[GGA-PBEsol] BaSrTi2O6 (space group P4/mmm), 2 + 2 superlattice: ρ = 5.652 g/cm³, mean nearest-neighbor separation = 2.122 Å, unit-cell parameter a = 3.941 Å, c lattice constant = 15.76 Å, avg. distance from Ba to its 12 NNs = 2.812 Å, avg. distance from Sr to its 12 NNs = 2.762 Å
[GGA-PBE] HfTiZr2N4 (space group P-6m2), 3 + 3 superlattice: ΔH_f = -1.7 eV atom⁻¹
[r2SCAN meta-GGA] cubic lanthanum scandate: effective mass of electrons = 0.76 m₀
[rev-vdW-DF2] GeSb2S4, 2D form, bilayer, one layer rotated by 180°, S directly above Sb (remark: doubtful): work function Φ = 4.9 eV